DFT results

Zr(CH$_3$)$_2$* + H* → Zr(CH$_3$)* + CH$_4$* on the Si-terminated (021) surface of ZrSi$_2$, indexed with axes c < a < b
functional: rev-vdW-DF2
remark: the saddle is only one stage's, and another may be higher; DFT didn't follow the whole path
Zr-C distance in the transition state (breaking bond): 2.38 Å
C-H distance in the transition state (forming bond): 1.68 Å
magnitude of the transition state's imaginary frequency (rigid slab): 745 cm-1
net Bader charge on the adsorbate in the transition state: 0.44 e
zero-point correction to the forward barrier: -0.03 eV